Simulation summary

Pt2GeO6 (C2/m); HSE06 hybrid DFT; theoretical bandgap energy: 3.24 eV
Hg2BeTeSe2 (Cmc21, orthorhombic); HSE06 hybrid DFT; theoretical bandgap energy: 1.15 eV
MgZn5Te6 (P3m1); DD-r2SCANH; theoretical bandgap energy: 2.60 eV
ilmenite-type ZnTiO3 (R-3), +2.25% uniaxial strain along [0001]; r2SCAN+D3(BJ)-ATM; theoretical bandgap energy: 3.46 eV [experimental value: unstrained ZnTiO3 (R-3): band gap = 3.06 eV]
ZrGaInAl (Pmmm); HSE06 hybrid DFT; theoretical bandgap energy: 0.00 eV
MoTi3C2N2 (Cmmm, orthorhombic); HSE06 hybrid DFT; theoretical bandgap energy: 0.00 eV
ordered Ge0.5Si0.5C (P-6m2, hexagonal); r2SCANh; theoretical bandgap energy: 2.33 eV
In6NP4As (P3m1), at 2 GPa; r2SCAN50; theoretical bandgap energy: 2.00 eV
VCr3S6 (R-3); DFT (PBEsol) (remark: not the ground state); theoretical bandgap energy: 0.00 eV
Al3PSb2 (I-4m2); LMBJ; theoretical bandgap energy: 1.43 eV
Pd3O8 (R-3); PBEsol+DMFT; theoretical bandgap energy: 0.00 eV
Hg2BeS3 (Imm2, orthorhombic); DFT-LDA; theoretical bandgap energy: 0.41 eV
Al6Mn3V2Nb (Imm2, orthorhombic); HISS; theoretical bandgap energy: 0.34 eV
CsBrF2 (Pnnm, orthorhombic), biaxially strained by +1.5% in the (010) plane; GW (G0W0@HSE06); theoretical bandgap energy: 8.12 eV
Se (Cmcm); B1WC; theoretical bandgap energy: 1.59 eV [experimental value: Se (P3121): band gap = 1.8 eV (0 K)]
K2ScBO4 (I-4); optPBE-vdW; theoretical bandgap energy: 3.98 eV